DFT results

PBEsol gives tetragonal TaTi2Ru (P4/mmm, #123) a ⟨ρλ⟩ (orientational average) of 8.083 10⁻¹⁶ Ω m², a basal-plane resistivity scaling figure of merit (ρ_0λ) of 6.408 10⁻¹⁶ Ω m², a ρ_0λ along c of 16.94 10⁻¹⁶ Ω m², a ν_VRH of 0.312, a speed of sound (longitudinal, polycrystalline) of 5.401 km s⁻¹ and a transverse acoustic velocity v_T in polycrystalline form of 2.825 km s⁻¹.

PBEsol predicts that tetragonal TiAgZnIn (P4mm, #99) has a ⟨ρλ⟩ (orientational average) of 14.09 10⁻¹⁶ Ω m², a basal-plane resistivity scaling figure of merit (ρ_0λ) of 12.19 10⁻¹⁶ Ω m², a ρ_0λ along c of 20.45 10⁻¹⁶ Ω m², a ν_VRH of 0.322, a speed of sound (longitudinal, polycrystalline) of 4.494 km s⁻¹ and a transverse acoustic velocity v_T in polycrystalline form of 2.303 km s⁻¹.

PBEsol predicts that tetragonal BaGa2Sb (P4mm, #99) has a ⟨ρλ⟩ (orientational average) of 32.06 10⁻¹⁶ Ω m², a basal-plane resistivity scaling figure of merit (ρ_0λ) of 22.83 10⁻¹⁶ Ω m², a ρ_0λ along c of 167.5 10⁻¹⁶ Ω m², a ν_VRH of 0.262, a speed of sound (longitudinal, polycrystalline) of 3.322 km s⁻¹ and a transverse acoustic velocity v_T in polycrystalline form of 1.887 km s⁻¹.

PBEsol predicts that cubic MgHfRuAu (F-43m, #216) has a ⟨ρλ⟩ (orientational average) of 10.74 10⁻¹⁶ Ω m².

PBEsol gives tetragonal RuPt2Zn (I-4m2, #119) a ⟨ρλ⟩ (orientational average) of 15.30 10⁻¹⁶ Ω m², a basal-plane resistivity scaling figure of merit (ρ_0λ) of 13.56 10⁻¹⁶ Ω m², a ρ_0λ along c of 20.56 10⁻¹⁶ Ω m², a ν_VRH of 0.330, a speed of sound (longitudinal, polycrystalline) of 4.843 km s⁻¹ and a transverse acoustic velocity v_T in polycrystalline form of 2.437 km s⁻¹.

PBEsol gives tetragonal Mg2ScGe (P4/mmm, #123) a ⟨ρλ⟩ (orientational average) of 14.83 10⁻¹⁶ Ω m², a basal-plane resistivity scaling figure of merit (ρ_0λ) of 14.00 10⁻¹⁶ Ω m², a ρ_0λ along c of 16.82 10⁻¹⁶ Ω m², a ν_VRH of 0.192, a speed of sound (longitudinal, polycrystalline) of 5.994 km s⁻¹ and a transverse acoustic velocity v_T in polycrystalline form of 3.702 km s⁻¹.

PBEsol gives Cu2STe (P-4m2) a ⟨ρλ⟩ (orientational average) of 13.13 10⁻¹⁶ Ω m², a basal-plane resistivity scaling figure of merit (ρ_0λ) of 10.73 10⁻¹⁶ Ω m², a ρ_0λ along c of 23.73 10⁻¹⁶ Ω m², a ν_VRH of 0.411, a speed of sound (longitudinal, polycrystalline) of 4.153 km s⁻¹ and a transverse acoustic velocity v_T in polycrystalline form of 1.615 km s⁻¹.

PBEsol gives La2ScAg (P4mm) a ⟨ρλ⟩ (orientational average) of 10.76 10⁻¹⁶ Ω m², a basal-plane resistivity scaling figure of merit (ρ_0λ) of 10.06 10⁻¹⁶ Ω m², a ρ_0λ along c of 12.52 10⁻¹⁶ Ω m², a ν_VRH of 0.255, a speed of sound (longitudinal, polycrystalline) of 3.133 km s⁻¹ and a transverse acoustic velocity v_T in polycrystalline form of 1.797 km s⁻¹.

PBEsol gives BaPdCuSi (R3m) a ⟨ρλ⟩ (orientational average) of 14.92 10⁻¹⁶ Ω m², a basal-plane resistivity scaling figure of merit (ρ_0λ) of 10.62 10⁻¹⁶ Ω m², a ρ_0λ along c of 77.74 10⁻¹⁶ Ω m², a ν_VRH of 0.333, a speed of sound (longitudinal, polycrystalline) of 3.941 km s⁻¹ and a transverse acoustic velocity v_T in polycrystalline form of 1.971 km s⁻¹.

PBEsol gives ZrAl2Si (I4/mmm) a ⟨ρλ⟩ (orientational average) of 12.55 10⁻¹⁶ Ω m², a basal-plane resistivity scaling figure of merit (ρ_0λ) of 13.92 10⁻¹⁶ Ω m², a ρ_0λ along c of 10.48 10⁻¹⁶ Ω m², a ν_VRH of 0.221, a speed of sound (longitudinal, polycrystalline) of 7.197 km s⁻¹ and a transverse acoustic velocity v_T in polycrystalline form of 4.307 km s⁻¹.

PBEsol predicts that HfTiAl4 (F-43m) has a ⟨ρλ⟩ (orientational average) of 56.30 10⁻¹⁶ Ω m², a ν_VRH of 0.181, a speed of sound (longitudinal, polycrystalline) of 6.665 km s⁻¹, a transverse acoustic velocity v_T in polycrystalline form of 4.159 km s⁻¹ and a Debye temperature derived from elastic moduli of 537.6 K.

PBEsol predicts that ZrSiSb2 (Amm2) has a ⟨ρλ⟩ (orientational average) of 57.83 10⁻¹⁶ Ω m².

PBEsol predicts that trigonal Ru3Cu2Ag (P3m1, #156) (on the lattice of Ru3Ir2Ag) has a ⟨ρλ⟩ (orientational average) of 7.576 10⁻¹⁶ Ω m², a basal-plane resistivity scaling figure of merit (ρ_0λ) of 6.042 10⁻¹⁶ Ω m² and a ρ_0λ along c of 15.39 10⁻¹⁶ Ω m².

PBEsol gives rhombohedral SrMgCuZn (R3m, #160) a ⟨ρλ⟩ (orientational average) of 13.04 10⁻¹⁶ Ω m², a basal-plane resistivity scaling figure of merit (ρ_0λ) of 11.80 10⁻¹⁶ Ω m², a ρ_0λ along c of 16.50 10⁻¹⁶ Ω m², a ν_VRH of 0.307, a speed of sound (longitudinal, polycrystalline) of 3.810 km s⁻¹ and a transverse acoustic velocity v_T in polycrystalline form of 2.011 km s⁻¹.

PBEsol predicts that hexagonal ZrCuSn (P-6m2, #187) has a ⟨ρλ⟩ (orientational average) of 39.77 10⁻¹⁶ Ω m², a basal-plane resistivity scaling figure of merit (ρ_0λ) of 44.56 10⁻¹⁶ Ω m², a ρ_0λ along c of 32.74 10⁻¹⁶ Ω m², a relative energy vs. the P63mc polymorph of 38.22 meV atom⁻¹, a ν_VRH of 0.266 and a speed of sound (longitudinal, polycrystalline) of 5.049 km s⁻¹.

PBEsol predicts that rhombohedral BaPdInGa (R3m, #160) has a ⟨ρλ⟩ (orientational average) of 15.19 10⁻¹⁶ Ω m², a basal-plane resistivity scaling figure of merit (ρ_0λ) of 13.75 10⁻¹⁶ Ω m², a ρ_0λ along c of 19.22 10⁻¹⁶ Ω m², a ν_VRH of 0.322, a speed of sound (longitudinal, polycrystalline) of 3.447 km s⁻¹ and a transverse acoustic velocity v_T in polycrystalline form of 1.768 km s⁻¹.

PBEsol predicts that rhombohedral BaPdAgCd (R3m, #160) has a ⟨ρλ⟩ (orientational average) of 16.66 10⁻¹⁶ Ω m², a basal-plane resistivity scaling figure of merit (ρ_0λ) of 13.64 10⁻¹⁶ Ω m², a ρ_0λ along c of 29.83 10⁻¹⁶ Ω m², a ν_VRH of 0.311, a speed of sound (longitudinal, polycrystalline) of 3.130 km s⁻¹ and a transverse acoustic velocity v_T in polycrystalline form of 1.638 km s⁻¹.

PBEsol predicts that rhombohedral Sr2MgAl (R3m, #160) has a ⟨ρλ⟩ (orientational average) of 21.03 10⁻¹⁶ Ω m², a basal-plane resistivity scaling figure of merit (ρ_0λ) of 23.75 10⁻¹⁶ Ω m², a ρ_0λ along c of 17.10 10⁻¹⁶ Ω m², a ν_VRH of 0.228, a speed of sound (longitudinal, polycrystalline) of 3.426 km s⁻¹ and a transverse acoustic velocity v_T in polycrystalline form of 2.033 km s⁻¹.

PBEsol predicts that tetragonal YHfIr2 (P4/mmm, #123) has a ⟨ρλ⟩ (orientational average) of 12.03 10⁻¹⁶ Ω m², a basal-plane resistivity scaling figure of merit (ρ_0λ) of 16.07 10⁻¹⁶ Ω m², a ρ_0λ along c of 8.001 10⁻¹⁶ Ω m², a ν_VRH of 0.350, a speed of sound (longitudinal, polycrystalline) of 4.074 km s⁻¹ and a transverse acoustic velocity v_T in polycrystalline form of 1.957 km s⁻¹.

PBEsol gives Zr2CSn (R-3m) a ⟨ρλ⟩ (orientational average) of 12.73 10⁻¹⁶ Ω m², a basal-plane resistivity scaling figure of merit (ρ_0λ) of 10.26 10⁻¹⁶ Ω m², a ρ_0λ along c of 24.60 10⁻¹⁶ Ω m², a ν_VRH of 0.290, a speed of sound (longitudinal, polycrystalline) of 5.367 km s⁻¹ and a transverse acoustic velocity v_T in polycrystalline form of 2.918 km s⁻¹.

PBEsol gives tetragonal RhCu2Al (I4/mmm, #139) a ⟨ρλ⟩ (orientational average) of 8.252 10⁻¹⁶ Ω m², a basal-plane resistivity scaling figure of merit (ρ_0λ) of 9.057 10⁻¹⁶ Ω m², a ρ_0λ along c of 7.007 10⁻¹⁶ Ω m² and a ν_VRH of 0.381.

PBEsol predicts that tetragonal W2RhCo (I4/mmm, #139) has a ⟨ρλ⟩ (orientational average) of 7.736 10⁻¹⁶ Ω m², a basal-plane resistivity scaling figure of merit (ρ_0λ) of 7.452 10⁻¹⁶ Ω m², a ρ_0λ along c of 8.373 10⁻¹⁶ Ω m² and a ν_VRH of 0.298.

PBEsol predicts that tetragonal CaRuZn2 (P4/mmm, #123) has a ⟨ρλ⟩ (orientational average) of 20.71 10⁻¹⁶ Ω m², a basal-plane resistivity scaling figure of merit (ρ_0λ) of 18.25 10⁻¹⁶ Ω m², a ρ_0λ along c of 28.34 10⁻¹⁶ Ω m² and a ν_VRH of 0.293.

PBEsol gives tetragonal MgZrZn2 (P4/mmm, #123) a ⟨ρλ⟩ (orientational average) of 11.78 10⁻¹⁶ Ω m², a basal-plane resistivity scaling figure of merit (ρ_0λ) of 10.67 10⁻¹⁶ Ω m², a ρ_0λ along c of 14.90 10⁻¹⁶ Ω m², a ν_VRH of 0.284, a speed of sound (longitudinal, polycrystalline) of 4.789 km s⁻¹ and a transverse acoustic velocity v_T in polycrystalline form of 2.632 km s⁻¹.